Simulation summary

1. Sb4As2Te3 in P-3m1, trigonal: r²SCAN+D4 net spin moment 0.0 μ_B/atom
2. Bi3ScS6 in R-3, rhombohedral: r²SCAN+rVV10 equilibrium crystal shape (ECS) elongation 1.21, equilibrium crystal shape (ECS) flatness 1, Wulff area fraction of the main facet family 50 %, weighted surface energy of the Wulff shape 0.45 J m-2, formation energy of a 5-nanometer particle -0.739 eV per atom, sphericity of the Wulff shape 0.92